Computed values

crystal, case, theory, remark, ²⁹Si isotropic hyperfine coupling constant [MHz], anisotropic ²⁹Si hyperfine constant b (A∥ = a + 2b) [MHz]
4H-carborundum, "defect pair of a N-for-C substitution and a S-for-C substitution, 4H polytype, charge 0, spin 1/2, on the hexagonal site of C and the quasi-cubic site of C, about Cs symmetry, nucleus: Si with 3 C at 1.84 Å and 1 S at 2.33 Å, with the most spin", PBEsol on HSE06 geometries, probably depends on the cell's size; the isotropic part lacks core polarization, -59.3, -21.1